First-principles data

Ba2Sn2Sb2As in C2/m; r²SCAN+rVV10; colour CIELAB (L*) 71; colour CIELAB (a*) 0.00; colour CIELAB (b*) -8; colour CIELAB (C*) 8